Simulation summary

Sn3ZnO4 (Pmm2), 45% unlike-species pairs, Pmm2 ordering by LDA -> relative energy vs. the Pmm2 ordering with 35% heteroatomic pairs 0.000 meV per atom